| formula | symmetry | method | principal EFG component Vzz at the Li site [×10²¹ V/m²] | asymmetry parameter η of the Li EFG tensor | Li NQCC (absolute value) [MHz] | Li NQR frequency ν_NQR (highest line) [MHz] | principal EFG component Vzz at the Tl site [×10²¹ V/m²] | asymmetry parameter η of the Tl EFG tensor |
|---|---|---|---|---|---|---|---|---|
| monoclinic Tl2Li2Se3S | C2, monoclinic | r²SCAN+rVV10 | -0.055 | 0.07 | 0.053 | 0.026 | -1.85 | 0.25 |